Simulation summary

r2SCAN+rVV10 predicts that Y4As2Se3 (P63/mmc, no. 194) has a V/N of 26.9 Å³ per atom.
r2SCAN, by a search for non-collinear orders gives LaFe3O6 (C2) a total magnetic moment allowing for noncollinear order of 0.00 μB per formula unit.
DFT (r2SCAN) predicts that Co2ZnB (P-6m2, no. 187) has a bulk elastic modulus of 183 GPa.
r2SCAN+U predicts that V3O5 (Cmcm) has an elastic shear modulus of 78 GPa and a Young's modulus E of 206 GPa.